Computed values

When Nb_3 cluster on α-cristobalite SiO2(101) with 4.9 single silanols per nm² (most stable structure located, not reacted with the substrate) is calculated with rev-vdW-DF2 (remark: the same calculation in r2SCAN+rVV10 missed its lab check; may include a change of the surface itself; rests on an intact structure that is metastable against reacting with the surface; the program warned about an electronic state), the binding energy per atom against free atoms (positive if bound) is 3.89 eV.

We ran rev-vdW-DF2 on a 4-atom Sn nanocluster on the CH3-capped Si(111) surface, one CH3 per top Si atom (most stable structure located, not reacted with the substrate) (remark: the same calculation in r2SCAN+rVV10 missed its lab check; the program warned about an electronic state) and found that its binding energy per atom against free atoms (positive if bound) is 2.42 eV.

When Sb_4 on clean rutile TiO2(110) (most stable structure located, not reacted with the substrate) is calculated with HSE06+D3(BJ)//r2SCAN+rVV10 (remark: the same calculation in r2SCAN+rVV10 missed its lab check; depends on the slab's thickness), the binding energy per atom against free atoms (positive if bound) is 2.62 eV and the energy to split into adsorbed clusters of 2 and 2 atoms is 1.89 eV.